Computed values

- Co2In3 (P-3m1), (10-10) surface, 11.3 Å film: r2SCAN average nearest-neighbour interatomic distance 2.573 Å, film thickness t from the outermost nuclear positions 10.24 Å, minimum nearest-neighbour distance 2.492 Å
- tetragonal Ta₃In (No. 123), (110) surface, film 4.8 angstroms in thickness: PET-OMat-S (machine-learned potential) surface formation energy 1.69 J/m^2
- hexagonal ZrO: LDA near-Fermi-level density of states (DOS, window half-width ≈ 0.4 eV) 0.117 states/eV per atom
- Hf3Ti4N7 (R3m): rev-vdW-DF2 (remark: doubtful: it includes the strain energy of another functional's geometry) formation energy -1.93 eV/atom
- trigonal Ti₅V₃Al₂N₆ (No. 156): PBEsol+DMFT maximum long-time d-shell magnetic moment in the paramagnetic phase 0.874 Bohr magnetons, highest instantaneous on-site magnetic moment of the d electrons 1.955 Bohr magnetons
- orthorhombic CuNiSbS₃ (No. 19), (010) surface, film 7.4 angstroms in thickness: r2SCAN+SOC VBM depth below vacuum 5.33 eV
- Sc5SiSe2S2 (C2/m): HSE12s near-Fermi-level density of states (DOS, window half-width ≈ 0.4 eV) 0.361 states/eV per atom, ΔE_mix vs. I4/m Sc₅SiSe₄ and I4/m Sc₅SiS₄ 10.55 meV atom⁻¹
- GeSe, aluminum-on-germanium substitution in a sheet, 11.1% Al-doped: TASK (remark: doubtful) E_vac − E_F 3.01 eV